DFT results

compound; method; remark; activation barrier from the adsorbed reactant [eV]
breakdown of SiClN(CH3)2 already adsorbed on Ni/Si-terminated NiSi(111) into N(CH3)2* and SiCl*; optB88-vdW//rev-vdW-DF2; "the same calculation in rev-vdW-DF2 missed its lab check; the surface itself rearranges; the saddle has no imaginary mode on a rigid slab; the barrier may be too low, as DFT didn't follow the whole path"; 0.43
breakdown of Ni(PF3)2 already adsorbed on Al/Ni-terminated NiAl(110) into Ni(PF3)* and PF3*; rev-vdW-DF2; this method missed its lab check; 0.54